With PBEsol, we obtain for WMoRuCo [Pmm2] a heat of formation of 0.07 eV/atom.

With PBEsol, we obtain for tetragonal HgInAt4 [I-4] a heat of formation of -0.36 eV/atom.

With r2SCAN, we obtain for monoclinic strontium copper indium selenide SrCuInSe3 [P21/m] a heat of formation of -1.11 eV/atom.

Calculations on cubic intermetallic Mg2NiAg [Fm-3m] with MACE-MPA-0 (machine-learned potential) yield a heat of formation of -0.16 eV/atom.

With MS-PBEl, we obtain for Ru4GeSi [P4/mmm] a heat of formation of 0.12 eV/atom.

With r2SCAN+D3(BJ)-ATM, we obtain for GeO2 [C2/c] (remark: doubtful: it includes the strain energy of another functional's geometry) a heat of formation of -1.78 eV/atom. In experiments on GeO2 (hexagonal, P3121), the formation enthalpy is -537.6 kJ/mol.

With PBEsol, we obtain for monoclinic CaGeS2 [Pm] a heat of formation of -1.26 eV/atom.

With PBEsol, we obtain for rhombohedral ordered GeS0.4Se0.4Te0.2 [R3m] (remark: doubtful: it relaxed to a cell whose proportions differ from the given one's by over 8%) a heat of formation of -0.22 eV/atom.

With RPA@PBEsol, we obtain for CuAu-I-type MnNi (remark: doubtful: it includes the strain energy of another functional's geometry) a heat of formation of -0.19 eV/atom.

Calculations on rhombohedral lanthanum indium sulfide La3InS6 [R3] with r2SCAN+D3(BJ) (remark: doubtful: it includes the strain energy of another functional's geometry) yield a heat of formation of -2.06 eV/atom.

Calculations on CaIn2GaAl [I-4m2] with r2SCAN yield a heat of formation of -0.24 eV/atom.

Calculations on tetragonal intermetallic NiAu2Zn [P4/mmm] with WC yield a heat of formation of -0.14 eV/atom.